Formula	Space group	System	Functional	Result
In$_3$Ga$_3$AlAs$_7$	R3m	at the lattice parameters of In$_3$Ga$_3$AlSb$_7$	PBE	average distance from each atom to its closest neighbor 2.714 Å; ⟨d⟩ from the As site to its 4 NNs 2.773 Å
Nb$_2$GeO$_2$	-	nanosheet	PBEsol	average distance from each atom to its closest neighbor 2.058 Å; thickness excluding van der Waals radii 6.872 Å; unit cell dimension a 3.026 Å; ⟨d⟩ from the Nb site to its 2 NNs 1.880 Å
PtNi3Si4	P21	+4.5% uniaxial strain along [001], other dimensions held	PBE	average distance from each atom to its closest neighbor 2.347 Å; smallest first-neighbour distance of silicon 2.296 Å; longest Si bond length in the first coordination shell 2.904 Å
ordered Li$_{0.8}$Na$_{0.2}$F	I4/mmm	+2.25% shear deformation between [001] and [100]	PBEsol	average distance from each atom to its closest neighbor 1.969 Å; smallest first-neighbour distance of lithium 1.929 Å; longest Li bond length in the first coordination shell 2.222 Å
ordered W$_{0.5}$Mo$_{0.5}$S$_2$	-	nanosheet, biaxial strain ε$_∥$ = +0.5%	PBE	average distance from each atom to its closest neighbor 2.417 Å; thickness excluding van der Waals radii 3.124 Å; smallest first-neighbour distance of sulfur 2.415 Å; longest S bond length in the first coordination shell 2.424 Å
CoNiAl2	Cmcm	+2% biaxial strain in the (001) plane, other dimensions held	PBE	average distance from each atom to its closest neighbor 2.504 Å; smallest first-neighbour distance of aluminum 2.501 Å; longest Al bond length in the first coordination shell 2.930 Å
Ta$_2$Nb$_2$As$_4$SbP$_3$	Cm	-1.5% biaxial strain in (010), no Poisson relaxation	PBEsol	average distance from each atom to its closest neighbor 2.538 Å; smallest first-neighbour distance of antimony 2.479 Å; longest Sb bond length in the first coordination shell 2.794 Å
In3GaAl2N6	P3m1	+1.6% uniaxial strain along [11-20], other dimensions held	PBE	average distance from each atom to its closest neighbor 2.003 Å; smallest first-neighbour distance of gallium 1.957 Å; longest Ga bond length in the first coordination shell 2.051 Å